Calculated properties

Pb$_{2}$Ti$_{3}$O$_{8}$ (space group C2/m), O vacancy (V$_{O}$), site 8j at 0.09 0.23 0.89, in the growth that favours it most by r2SCAN+rVV10 with HSE06 band edges (remark: further charges may be stable) → formation energy ΔE$_{f}$ with the Fermi level at the center of the bandgap 0.48 eV